We ran r2SCAN+U on LiPdMoF6 [P42nm, no. 102] and found that its ΔEf is -2.43 eV/atom.

We ran DFT-PBE on MnPt3Si [P4/nmm] and found that its ΔEf is -0.60 eV/atom.

We ran DFT (r2SCAN) on Pb2PtO6 [Pmn21] and found that its ΔEf is -0.77 eV/atom.

We ran r2SCAN+rVV10 on KAl(SO4)2 [P-3, no. 147] and found that its ΔEf is -2.11 eV/atom.

We ran DFT (r2SCAN) on BaRhO3 [Imma] (no spin) and found that its ΔEf is -1.75 eV/atom.

When KVWCl6 [P3, no. 143] is calculated with r2SCAN+U, the ΔEf is -1.50 eV/atom.

We ran r2SCAN+rVV10 on Cu3Mo2Cl9 [Cm, no. 8] and found that its ΔEf is -0.95 eV/atom.

We ran r2SCAN+U on K2Co2O5 [Cmce] and found that its ΔEf is -1.20 eV/atom.

When RuSiS [P21/c, no. 14] is calculated with DFT (r2SCAN), the ΔEf is -0.52 eV/atom.

When CsAuTe [Pmma] is calculated with DFT-PBE, the ΔEf is -0.73 eV/atom.

When Ni3O3(OH) [C2/m] is calculated with r2SCAN+U, the ΔEf is -1.05 eV/atom.

We ran r2SCAN+U on TaVF7 [R3, no. 146] and found that its ΔEf is -3.33 eV/atom.

We ran r2SCAN+rVV10 on RbGeCl3 [Pc, no. 7] and found that its ΔEf is -1.55 eV/atom.

When CuAlS2 [R3m, no. 160] is calculated with DFT (r2SCAN), the ΔEf is -0.85 eV/atom.

We ran r2SCAN+rVV10 on MgMn2As2 [P42/nmc, no. 137] and found that its ΔEf is -0.54 eV/atom.

We ran DFT-PBE on Sr2SbF7 [C2/c] and found that its ΔEf is -3.27 eV/atom.

We ran DFT (r2SCAN) on Rb4Pb2Ti3O7 [P-1, no. 2] and found that its ΔEf is -2.33 eV/atom.

We ran r2SCAN+U on FeO(OH) [I4/m] and found that its ΔEf is -1.43 eV/atom. In experiments on FeO(OH) (goethite (α), Pnma), the formation enthalpy is -559.3 kJ/mol (298 K).

When RbMgPdF5 [Imma, no. 74] is calculated with r2SCAN+rVV10, the ΔEf is -2.79 eV/atom.

When Pt3Bi [Pm-3m] is calculated with DFT-PBE, the ΔEf is 0.03 eV/atom.

When Li3CrMnP2 [Pccm] is calculated with DFT (r2SCAN), the ΔEf is -0.65 eV/atom.

We ran DFT (r2SCAN) on TiMn2Fe4Al4Si2 [Immm, no. 71] and found that its ΔEf is -0.34 eV/atom.

We ran r2SCAN+rVV10 on KLiZnSe2 [I-4m2, no. 119] and found that its ΔEf is -1.24 eV/atom.

We ran hybrid DFT (HSE06) on Na2PdH2 [I4/mmm, no. 139] and found that its ΔEf is -0.34 eV/atom.